Simulation summary

1. non-polar orthorhombic Hf₀.₇₅Zr₀.₂₅O₂ (space group Pbcn) doped with 6.25 cat.% La and charge-balanced by oxygen vacancies on 1.56% of oxygen sites, zero stress, one Hf₂₃Zr₇La₂O₆₃ special quasirandom structure (SQS): r2SCAN (remark: not checked against measurements) shortest pseudocubic lattice parameter 4.980 Å, second-longest pseudocubic lattice parameter 5.248 Å, longest edge of the pseudocubic cell 5.717 Å
2. freestanding HfO₂ membrane with (111) faces and 6 cation layers, derived from the monoclinic P21/c polymorph, bare, 1 Ti_Hf per 49 Å² cell, dopants in the second cation layer: r2SCAN+rVV10 (remark: not checked against measurements) solution energy with chemical potentials set by rutile TiO₂ and m-HfO₂ 0.156 eV per Ti, vacuum-level step change ΔΔE_vac (doped minus undoped, dopant side minus opposite side) 0.13 eV
3. clean Si(100) (p(2×2), buckled dimers), one impact of a neutral 25 eV Ne atom, perpendicular incidence, nominal impact point 0.1 Å from the topmost Si, incidence axis 0.10 Å from Si in the top layer and 1.82 Å from Si 1.4 Å below that layer, Ts = 0 K, depth zero at the host's topmost atom and increasing into the bulk: r2SCAN molecular dynamics (remark: one trajectory, not a mean) distance from the projectile to the nearest atom at 52.3 fs 3.42 Å
4. bare amorphous Al2O3, surface O atom (bonded to 2 Al, and to Zr of the adsorbate; 0.2 Å above the adsorbate-free surface's top heavy atom; one of 2 alike) beside intact adsorbed ZrCl4, coverage 0.90 per nm²: r2SCAN ΔSCF on r2SCAN+rVV10 geometries (remark: its lab check passed, but had no case like this; one small patch, and a learned potential made the glass; at best metastable, as a reacted form is lower) binding energy Eb of the oxygen 1s level with respect to the vacuum level of the surface without adsorbates (calibrated to one measured line) 536.70 eV, ΔEB(O 1s) relative to the substrate line -0.18 eV, initial-state O 1s chemical shift referenced to the substrate signal 0.21 eV, relaxation contribution to the O 1s chemical shift with respect to the substrate peak -0.39 eV
5. hydroxylated α-cristobalite SiO₂(101) (single silanols, 4.9 OH/nm²), band of the O-H stretch of hydrogen-bonded OH bonded to Si (one mode per cell) at the reacting site before the step B-O-H* + Hf(NMe2)4 → B-O-Hf(NMe2)3* + HNMe2 (earlier: BCl3 binds at O-H and loses Cl as HCl, then H2O replaces the grafted group's Cl with OH, releasing HCl (twice)), in-plane cell area of 1.6 nm²: PBEsol (remark: not checked against measurements; rough, from few k-points) IR intensity per cell summed over both in-plane directions 920 km/mol
6. polar Pca2₁ orthorhombic ZrO₂, pinned to the (101) surface mesh of the polar phase at 0% biaxial strain, own lowest-energy film orientation: r2SCAN+rVV10 (remark: not checked against measurements) shortest pseudocubic lattice parameter 5.061 Å, second-longest pseudocubic lattice parameter 5.083 Å, longest edge of the pseudocubic cell 5.271 Å
7. gaseous W(CO)2(N2), name: dicarbonyl(dinitrogen)tungsten: binary-encounter-Bethe (BEB) theory on G0W0 levels//ωB97X-D3(BJ) (remark: not checked against measurements) kiz (Maxwellian, Te = 2 eV) 1.5e-15 m³/s, kiz (Maxwellian, Te = 3 eV) 7.4e-15 m³/s, kiz (Maxwellian, Te = 5 eV) 3.3e-14 m³/s, kiz (Maxwellian, Te = 10 eV) 1.4e-13 m³/s
8. bare Al(111), ordered monolayer of the amine C18H39N (R-NH2 → RNH2*, R = octadecyl), 4.15 molecules per nm², 2 per cell: rev-vdW-DF2 (remark: this kind of calculation missed its lab check; such tilts were far too large) average tail tilt angle from the surface normal 43.5 degrees
9. TiB2 (space group P6/mmm), V on Ti's site: RPBE on r2SCAN geometries (remark: not checked against measurements; may not be converged with the cell's size) solution energy of V relative to bulk V and bulk Ti 0.97 eV
10. the aqueous cleavage of the Si-O bond of SiF-O at a corner of the prism Si6O9, on the edge between its two triangles, whose other corners bear H (a cluster model of SiO2) by water, 3 further explicit waters, in pure water, associative path: r2SCAN-D4/SMD//B3LYP-D4 (remark: this method missed its lab check; the change with temperature is unreliable) log10 of the reaction rate per bond in 1/s from the Eyring equation for pure water at 80 °C 3.1, log10 of the reaction rate per bond in 1/s from the Eyring equation for pure water at 160 °C 3.4
11. wurtzite aluminium nitride (space group No. 186), V_N-Hf_Al complex, charge state -2: r2SCAN (remark: such values missed their lab check) initial-state N 1s core-level binding-energy shift relative to the perfect crystal, averaged over 3 atoms 2.6 Å from the defect center -1.01 eV, N 1s binding energy shift relative to defect-free bulk in the initial-state approximation (single atom 2.9 Å from the defect centre) -0.76 eV, initial-state N 1s core-level binding-energy shift relative to the perfect crystal, averaged over 2 atoms 3.3 Å from the defect center -1.27 eV, initial-state N 1s core-level binding-energy shift relative to the perfect crystal, averaged over 2 atoms 3.4 Å from the defect center -1.32 eV, initial-state N 1s core-level binding-energy shift relative to the perfect crystal, averaged over 2 atoms 3.6 Å from the defect center -1.02 eV, initial-state N 1s core-level binding-energy shift relative to the perfect crystal, averaged over 2 atoms 3.8 Å from the defect center -0.82 eV
12. (2×2)-O/Ru(0001), 0.25 ML in hcp hollow sites, band of the antisymmetric deformation of CH3 bonded to N (mixed with the umbrella of CH3 bonded to N; the highest in wavenumber of 3 such; one mode per cell) at the reacting site after the step SiMe3(NMe2) → SiMe3* + NMe2*, in-plane cell area of 1.0 nm²: PBEsol (remark: not checked against measurements; the product may have lower forms) infrared band strength per cell for out-of-plane polarisation 0.1 km/mol
13. As_Al substitutional defect near the Al₂O₃/In₀.₅Ga₀.₅As(001) interface (cation-terminated In₀.₅Ga₀.₅As face), 1.5 Å into the amorphous Al2O3 from interface 1, the upper cation-terminated (001) face of In0.5Ga0.5As against Al2O3, at a site bonded to 4 O: TASK (remark: one site in one model; shallow levels aren't counted) sole stable charge state within the In₀.₅Ga₀.₅As band gap 0.00 e
14. amorphous In-Ga-Zn-O (In:Ga:Zn = 2:1:1), O atom (neighbours Ga at 1.86 Å (which has 4 O), Zn at 1.92 Å (4 O), In at 2.14 Å (6 O)), quenched, defect-free, sample ID 6, 1 eV broadening applied, energy calibrant: measured ZnO peak: LAK with a full core hole on r2SCAN geometries (remark: not checked against measurements; a learned potential made the glass) O K-edge absorption cross section at the 1st of 3 peaks 0.85 Mb, σ_abs at O K-edge peak 2 of 3 0.90 Mb, photoabsorption cross-section σ at the 3rd of 3 O K-edge peaks 0.91 Mb
15. metathesis reaction SiHF₃ + SiH₄ → SiH₂F₂ + SiH₃F in the gas phase: transition-state theory with Eckart tunneling on ωB97M-V//ωB97X-D3(BJ) (remark: not checked against measurements) high-pressure-limit log₁₀(reaction efficiency per collision) at 100 °C -28.1, high-pressure-limit log₁₀(reaction efficiency per collision) at 200 °C -22.9, high-pressure-limit log₁₀(reaction efficiency per collision) at 300 °C -19.5, high-pressure-limit log₁₀(reaction efficiency per collision) at 400 °C -17.1
16. rock salt GaN with Mg on 8.33% of the cation sites and Ta on 4.17% of the cation sites, stress-free, one quasi-random Ga42Mg4Ta2N48 cell: PBEsol (remark: not checked against measurements) a-axis lattice parameter 4.245 Å
17. amorphous In-Ga oxide (In:Ga = 2:1), 108 O atoms, defect-free, quenched sample 8: r2SCAN (remark: not checked against measurements; a learned potential made the glass) σ of the initial-state O 1s CLS over atoms 0.32 eV, minimum initial-state O 1s binding energy shift relative to the mean -0.76 eV, ΔBE_max(O 1s) (initial-state approximation, referenced to the site average) 0.80 eV
18. monoclinic hafnium dioxide, V_O-Sc_Hf complex, charge +2, spin 1/2, on the O site with 3 Hf at a mean 2.08 Å, about C1 symmetry, nucleus: Hf with 6 O at 2.02 to 2.22 Å, 3.61 Å from the atom with the most spin: PBEsol on HSE06 geometries (remark: the isotropic part lacks core polarization) isotropic hyperfine coupling constant of ¹⁷⁷Hf -5.15 MHz, ¹⁷⁷Hf anisotropic hyperfine parameter b (A∥ = a + 2b) 0.20 MHz
19. H₂O₂ oxidation of the Ge–Ge linkage of Ge(OH)₂F-GeH₃ (a molecular model of germanium) in water, with 3 extra water molecules treated explicitly, 1 mol L⁻¹ etchant, oxidation via a multistep mechanism: r2SCAN-D4/SMD//B3LYP-D4 (remark: this method missed its lab check; in ωB97M-V/SMD it lies below a neighboring minimum, so is no barrier from that side) activation free energy ΔG‡ from the isolated reactants to TS1 at 25 °C (H transfer with formation of the Ge-O bond) 29.6 kJ/mol
20. TiTaN2 (space group I41/amd), interstitial Be, an ordered alloy: r2SCAN Bader charge on Be 1.67 e, magnetic moment on the Be atom 0 μB, V_rel 9.8 Å3, minimum Be-N distance 1.67 Å
21. 4H-carborundum, Mg_Si-Be_Si complex, Si_k–Si_k site pair, M(q = -2) = 0 μ_B, M(q = -3) = 1 μ_B, with the q = -3 state metastable: HISS (remark: the spin is unsure; a lower electronic state was found; the pair isn't bound at some charges; such values missed their lab check) vertical emission energy for recombination of a conduction band electron with the defect in charge state -2 1.05 eV, vertical optical transition energy for electron ionization at q = -3 2.58 eV, vertical PL energy, valence band hole captured by the defect at q = -3 1.10 eV, vertical valence-band-to-defect transition energy, initial charge -2 2.64 eV
22. fcc Cu Σ5(310)[001] symmetric tilt grain boundary with substitutional P, one P atom per 0.20 nm² of GB area, tension normal to the GB at 0 K, lateral lattice parameters fixed, 40-site bicrystal, minimum width 3.6 Å, GB spacing 12 Å: RPBE (remark: not checked against measurements; usually a few % past an instability) ideal tensile strength (maximum normal stress) 9.2 GPa
23. Al₂O₃ on a 4H-SiC(0001) substrate, Si atom (bonded to 4 C at 1.86 to 1.91 Å; 3.6 Å from the defect's centre; 3.3 Å into the 4H-SiC from the interface at the Si face (0001) of 4H-SiC) at interstitial H (charge -1; 5.2 Å into the 4H-SiC from the interface at the Si face (0001) of 4H-SiC) in a stack: r2SCAN ΔSCF on HSE06 geometries (remark: atoms' shifts narrowly missed their lab check; one small model of the interface; the frozen core made Si's shifts 12% too large in test molecules) Si 2p binding energy shift with respect to the same atom without the defect -0.41 eV
24. zincblende aluminium arsenide, Si_Al-Si_Al complex, charge 0, atom: As with 1 Si at 2.34 Å and 2 Al at 2.46 Å, 2.3 Å from the defect: r2SCAN ΔSCF (remark: such values missed their lab check; one k-point can split like atoms by about 0.3 eV) As 3d core-level shift relative to the perfect crystal -0.27 eV, initial-state component of the arsenic 3d XPS chemical shift, referenced to the defect-free host -0.21 eV, final-state relaxation contribution to the As 3d BE shift from the perfect-lattice value -0.06 eV